SevenNet-l3i5 (machine-learned potential) gives Cu2MgGeSe4 (I-4) a lowest zone-center optical phonon frequency (negative if imaginary) of 53.73 cm⁻¹.
DFT-r2SCAN gives CdNiSi<sub>2</sub>Y (I-4m2, tetragonal) (in the unit cell of YNiZnSi<sub>2</sub>) a lowest zone-center optical phonon frequency (negative if imaginary) of 122.6 cm⁻¹.